Simulation summary

As measured, unstrained CoCl2 (rhombohedral, R-3m) has an ordered moment of 3.1 μB (for Co, neutron diffraction). Within LDA+U, cobalt chloride in C2/m (fixed MnCl2 cell) is found to have a largest single-site spin moment (m_max) of 2.674 μB.
Ge3SiO8 in P2 was studied in PBE+D3(BJ), where its calculated E_gap equals 2.11 eV.